crystal; case; theory; remark; result
clean Ru(0001); "C atom (in C5H7CuO2; bonded to H and 2 C, and to Ru of the surface) of the adsorbed product of the step Cu(acac)2 → Cu(acac)* + acac*, 0.99 nm⁻² coverage"; r2SCAN+rVV10; the product may have lower forms; "C-H bond distance 1.09 Å; shortest C–C bond length 1.43 Å; largest bond length d(C–C) 1.45 Å; r(C_ads–Ru_surf) 2.28 Å; vertical offset Δz from the highest non-H atom of the pre-adsorption surface 2.3 Å"
surface of dried amorphous SiO2, with exposed Si atoms under strain and 1.4 free OH per square nanometre; C atom (bonded to 3 H and S) of intact adsorbed MeSH, 0.69 nm⁻² coverage; r2SCAN+rVV10; "one small patch, and a learned potential made the glass; the surface is metastable, as it has a lower form"; "C-H bond distance 1.09 Å; C-S bond distance 1.81 Å; vertical offset Δz from the highest non-H atom of the pre-adsorption surface 0.8 Å"
hydroxylated α-Al2O3(0001), with 15.3 bridging OH per nm²; "C atom (bonded to 2 H, O and C; one of 4 alike) of intact adsorbed Hf(OEt)4, coverage 0.73 per nm²"; r2SCAN+rVV10; -; "C-H bond distance 1.10 Å; C-O bond distance 1.41 Å; C-C bond distance 1.52 Å; vertical offset Δz from the highest non-H atom of the pre-adsorption surface 3.1 Å"
bare Ir(111); "C atom (in CH; bonded to H, and to 3 Ir of the surface) of reacted CH2 (split into CH (on Ir) and H (on Ir)), coverage 0.98 per nm²"; r2SCAN+rVV10; other products may be lower; "C-H bond distance 1.09 Å; length of the shortest bond from carbon to surface iridium 2.00 Å; longest C–Ir(surf) bond length 2.03 Å; vertical offset Δz from the highest non-H atom of the pre-adsorption surface 1.3 Å"
hydroxylated (-111) face of monoclinic-phase HfO2 bearing 2.3 terminal and 2.3 bridging OH groups per square nanometer; "C atom (in C10H24MoN3; bonded to 3 H and C; 2.3 Å above the adsorbate-free surface's top heavy atom; one of 3 alike) of the adsorbed product of the step O-H* + Mo(NtBu)2(NMe2)2 → O-Mo(NtBu)2(NMe2)* + HNMe2, 0.76 nm⁻² coverage"; r2SCAN+rVV10; the product may have lower forms; "C-H bond distance 1.09 Å; C-C bond distance 1.53 Å"